First-principles data

Task: estimate the HISS result for Si_i point defect near the SiO₂-on-Si₃N₄ interface (2.3 Å past interface 1 into the amorphous Si₃N₄, for q = +2 bound to 2 N, for q = -2 bound to 1 N + 3 Si) (remark: one site in one model; includes a wider rearrangement of the stack; the defect moves or rebonds away from this site; not converged with the cell's size; the same calculation in HSE06 missed its lab check).
Answer: (-1/-2) charge transition level above the VBM of amorphous Si₃N₄ 3.77 eV